DFT results

When Hf2Mo2TiO10 (R3m) is calculated with r2SCAN (remark: doubtful: two programs disagree under PBEsol), the maximum site-projected spin moment is 1.790 Bohr magnetons.

When B2 O6 Sn1 V1 (R-3, No. 148) (ε_[0001] = -2.4%, uniaxial) is calculated with r2SCAN, the maximum site-projected spin moment is 1.068 Bohr magnetons, the strain energy per atom is 2.007 meV per atom and the σ_uniaxial (tensile > 0) is -2.170 GPa.

We ran r2SCAN on Mg2 Mn1 O6 Te1 (P1, No. 1) (UUD spin structure) and found that its maximum site-projected spin moment is 4.477 Bohr magnetons and its E − E(FM start) is -11.66 meV per Mn atom.

We ran HSE06 on Mg1 Mn4 Se2 Te3 (I-4m2, No. 119) and found that its maximum site-projected spin moment is 4.553 Bohr magnetons.

When Cu2 Ni1 O2 (C2/c, No. 15) (UUDD spin arrangement) is calculated with PBEsol+U, the maximum site-projected spin moment is 1.611 Bohr magnetons and the relative energy E_rel (ferromagnetic start = 0) is 2.427 meV per Ni atom.

When B2 Ba1 Be2 F2 Ni1 O6 (P-3, No. 147) is calculated with r2SCAN, the maximum site-projected spin moment is 1.702 Bohr magnetons.

In experiments on Fe2O3 (R-3c), the ordered moment is 5 μB (α, corundum, for Fe). We ran M06-SX on alpha-Fe2O3 (R-3c) and found that its maximum site-projected spin moment is 4.326 Bohr magnetons.

When BaLaFe2O5 (P4/mmm) is calculated with HSE06, the maximum site-projected spin moment is 4.009 Bohr magnetons.